Calculated properties

NbVRh4Sn2 (space group Cmmm)
functional: PBEsol
remark: not the ground state
enthalpy of mixing ΔH$_{mix}$ from the I4/mmm end members VRh$_{2}$Sn and NbRh$_{2}$Sn: 4.291 meV atom⁻¹
Hill-averaged Poisson ratio: 0.330
v$_{L}$ (polycrystal): 5.505 km s⁻¹
speed of sound (shear waves, polycrystal): 2.772 km s⁻¹
Debye temperature from elastic wave velocities: 372.2 K